First-principles data

| compound | symmetry | case | functional | remark | result |
|---|---|---|---|---|---|
| V2PdTe6 | C2/m | - | optPBE-vdW | - | density of electronic states g(E) within roughly 0.2 eV on either side of the Fermi level 0.701 states/eV per atom |
| CuYSi | P4/nmm | - | r²SCAN | - | density of electronic states g(E) within roughly 0.2 eV on either side of the Fermi level 0.327 states/eV per atom |
| Hf2Ni3Si4 | P-3m1 | - | LDA | - | density of electronic states g(E) within roughly 0.2 eV on either side of the Fermi level 0.357 states/eV per atom |
| Nb3Ta5 | Im-3m | - | LDA | doubtful | density of electronic states g(E) within roughly 0.2 eV on either side of the Fermi level 1.483 states/eV per atom |
| RhPtNiGa | F-43m | +2.25% biaxial strain in the (110) plane | PBEsol | - | density of electronic states g(E) within roughly 0.2 eV on either side of the Fermi level 1.159 states/eV per atom; mean Fermi velocity ⟨vF⟩ 1.868 10⁵ m/s; spin polarisation in the vicinity of the Fermi level -65.47 %; largest local magnetic moment (spin contribution) 0.586 μB; E_MCA (positive: easy axis, negative: easy plane) 0.019 meV atom⁻¹; magnetocrystalline anisotropy energy density (positive for an easy axis) 0.224 MJ/m³ |
| SbNiF6 | R-3 | at 3 GPa | PBEsol | - | density of electronic states g(E) within roughly 0.2 eV on either side of the Fermi level 0.315 states/eV per atom; spin polarisation in the vicinity of the Fermi level -71.05 %; largest local magnetic moment (spin contribution) 1.486 μB |
| Nb4Ta5 | I4/mmm | under uniaxial strain of +1.5% in the [001] direction | r²SCAN | - | density of electronic states g(E) within roughly 0.2 eV on either side of the Fermi level 1.344 states/eV per atom; ΔE vs. the undeformed cell 2.037 meV atom⁻¹; tension-positive uniaxial stress 2.466 GPa |
| CaF2-type nickel disilicide | - | (001)-plane biaxial strain: +0.75% | WC | - | density of electronic states g(E) within roughly 0.2 eV on either side of the Fermi level 0.297 states/eV per atom; mean Fermi velocity ⟨vF⟩ 6.777 10⁵ m/s; ΔE vs. the undeformed cell 0.709 meV atom⁻¹; average in-plane stress (σxx + σyy)/2 (tensile > 0) 1.111 GPa |
| cerium disilicide | I41/amd | - | PBEsol | - | density of electronic states g(E) within roughly 0.2 eV on either side of the Fermi level 1.594 states/eV per atom |
| Ni5GaP | P4/mmm | +2% biaxial strain in the (100) plane, other dimensions held | HSE03 | - | density of electronic states g(E) within roughly 0.2 eV on either side of the Fermi level 0.115 states/eV per atom; ΔE vs. the undeformed cell 11.85 meV atom⁻¹; average in-plane stress (σxx + σyy)/2 (tensile > 0) 7.981 GPa |
| platinum | R-3m | - | TM | - | density of electronic states g(E) within roughly 0.2 eV on either side of the Fermi level 1.780 states/eV per atom; mean Fermi velocity ⟨vF⟩ 3.592 10⁵ m/s |
| NiMnZr6 | I4/mmm | - | optPBE-vdW | - | density of electronic states g(E) within roughly 0.2 eV on either side of the Fermi level 1.217 states/eV per atom |